First-principles data

At the ωB97M-V//r²SCAN+rVV10 level, an inhibitor layer of aniline (bound by aniline → aniline*) on amorphous Al2O3 bearing 7.2 fluorine atoms per square nanometer (1.11 nm² cell) (remark: r2SCAN+rVV10 missed its lab check on layers' densities and losses; one more molecule would fit; one patch of a glass that a learned potential made; the slab has a lower form) shows a reaction energy per added molecule (from 0 to 0.9 per nm²) of -2.11 eV and a reaction energy per added molecule (from 0.9 to 1.8 per nm²) of -1.25 eV.

At the r²SCAN level, the Σ25 (534)[11-2] symmetric tilt grain boundary in diamond-cubic Si shows a shortest Si-Si distance of 2.27 Å.

According to r²SCAN + a Boltzmann size-effect model, L11 CuPt (R-3m) ((11-20) top surface, current along [1-10-1], single crystal with fully diffuse surfaces) (remark: not checked against measurements; its bulk resistivity comes from a calculation that missed its lab check) has a thin-film resistivity at 295 K (5 nm thick) of 18.5 μΩ cm, a thin-film resistivity at 295 K (10 nm thick) of 12.3 μΩ cm and a thin-film resistivity at 295 K (20 nm thick) of 8.64 μΩ cm.

According to HSE06, the (Sn_{Ga} + N_{O}) complex in GaInO4Zn (P2/m) (Ga and Zn ordered in rows, charge +1, spin 1/2, on the O site with 2 Ga and 2 Zn at a mean 2.03 Å, about C1 symmetry, nucleus: Zn with 4 O at 1.93 to 2.04 Å, 2.52 Å from the atom with the most spin) (remark: the isotropic part lacks core polarization) has a principal ⁶⁷Zn hyperfine value (smallest in size) of -13.8 MHz, a principal ⁶⁷Zn hyperfine value (middle in size) of -20.2 MHz and a principal ⁶⁷Zn hyperfine value (largest in size) of -21.5 MHz.

According to r²SCAN+rVV10, AlHMe2 adsorbed on bare Ge(100), with buckled dimers (p(2×2)) (coverage 0.78 per nm², intact) (remark: at best metastable, as a reacted form is lower in r2SCAN+rVV10) has a shortest bond from adsorbate Al to surface Ge of 2.58 Å, a shortest bond from adsorbate C to surface Ge of 2.13 Å, a largest change in Al-C bond length on adsorption of 0.287 Å, a largest change in Al-H bond length on adsorption of -0.010 Å and a largest change in C-H bond length on adsorption of 0.010 Å.

At the rev-vdW-DF2 level, pseudomorphic W on Ag(111) (remark: the same calculation in r2SCAN+rVV10 missed its lab check on wetting) shows an energy per atom to add monolayer 1 from the unstrained bulk metal (negative if it wets) of 2.10 eV, an energy per atom to add monolayer 2 from the unstrained bulk metal of -0.12 eV, an energy per atom to add monolayer 3 from the unstrained bulk metal of 0.45 eV, a change in surface energy from the first monolayer, against the bulk metal of 4.60 J/m², a binding energy per atom of the first monolayer against free atoms (positive if bound) of 6.63 eV and an energy per atom to bury the first monolayer under the substrate's top layer of -0.52 eV.

At the BEEF-vdW on rescaled rev-vdW-DF2 geometries level, the C_W defect 3.1 Å beneath the Si-terminated surface of tetragonal WSi2(112) (C relaxes off the site) (remark: the same calculation in rev-vdW-DF2 missed its lab check on pure metals; a host atom moved far off its site; metastable, as a structure with a displaced host atom lies lower; reference state: metastable, as a structure with a displaced host atom lies lower) shows a segregation energy (from the like site 5.1 Å deep, negative if this site is favored) of -0.98 eV.

According to TASK, a vacant O site with 2 N occupying 2 adjacent O sites, near the amorphous HfO2/amorphous In3GaZn2O8 interface (0.5 Å into the amorphous In3GaZn2O8 from interface 1) (remark: one site in one model; shallow levels aren't counted; the defect moves or rebonds away from this site; a nearby site is lower; a lower state of another sort isn't counted) has a stable charge with the Fermi level at the VBM of amorphous In3GaZn2O8 of 4 e and a stable charge with the Fermi level at the CBM of amorphous In3GaZn2O8 of -2 e.

According to r²SCAN, 7 atomic planes of B1 TaN(111), N-terminated, between CsCl-type NiAl(110) electrodes (listed from the bottom up, matched at 8:11:8 surface cells, strained by up to 2.4%, each crystal's close-packed rows turned from the last one's by 8° then 8°) (remark: an idealized interface; a lower structure may exist) has an interlayer spacing (between the lower NiAl and the TaN) of 1.70 Å, a shortest Al-N distance (between the lower NiAl and the TaN) of 1.86 Å, a shortest Al-Ta distance (between the lower NiAl and the TaN) of 2.90 Å, a shortest Ni-N distance (between the lower NiAl and the TaN) of 1.88 Å and a shortest Ni-Ta distance (between the lower NiAl and the TaN) of 2.59 Å.

At the RPBE + harmonic transition-state theory on rescaled rev-vdW-DF2 geometries and vibrations level, inward diffusion of S at the Al(111) surface (2.0 S atoms/nm², from its most stable site on the surface to that up to 2.15 Å deep) (remark: not checked against measurements) shows a log10 of the rate constant in s⁻¹ (200 °C) of -13.3, a log10 of the rate constant in s⁻¹ (300 °C) of -8.7 and a log10 of the rate constant in s⁻¹ (400 °C) of -5.5.

According to r²SCAN, an In atom (bonded to 6 O; 3.73 Å from the defect) at an O vacancy holding one H (charge -1; as H on metal; the missing O was bonded to 2 In and 1 Ga; nearest metals In at 1.8 Å, In at 2.1 Å, Ga at 2.1 Å, In at 3.7 Å and Ga at 3.7 Å) in a-InGaO (In:Ga = 1:1) (remark: such values missed their lab check, which had only other elements; a learned potential made the glass; metals trap two of the electrons, and in HSE06 such forms are almost never as stable as charge +1) has a quadrupole coupling C_Q of ¹¹⁵In of 254 MHz and a field-gradient asymmetry η of 0.39.

At the transition-state theory on optB88-vdW//r²SCAN+rVV10 level, the reaction GaMe3 → C3H8Ga* + H* (by C-H scission, with the H going to the surface's N; GaMe3 = trimethylgallium) on bare TiN(100) surface (1.16 nm² cell, gas at 10 Pa) (remark: r2SCAN+rVV10 missed its lab check on sticking probabilities; with estimated vibrations) shows a log10 of the rate constant of the reaction from the adsorbed state in s⁻¹ (250 °C) of 0.9.